Simulation summary

Formula  Space group  Method  Result
ThCr2Si2-type PuCo2Si2  -  DFT-r2SCAN  density 9.47 g/cm³
Fe2O(BO3)  Pmc21  r2SCAN+U  formation energy -2.00 eV per atom
YMoRu  Imma  DFT-r2SCAN  electrons per atom (filled shells, Y 4d) 2.1; band centre from the Fermi level (filled shells, Y 4d) -1.87 eV; electrons per atom (filled shells, Mo 4d) 5.2; band centre from the Fermi level (filled shells, Mo 4d) -2.22 eV; electrons per atom (filled shells, Ru 4d) 7.3; band centre from the Fermi level (filled shells, Ru 4d) -2.27 eV
CsSb(PO4)2  P-3  DFT-r2SCAN  bulk modulus 33 GPa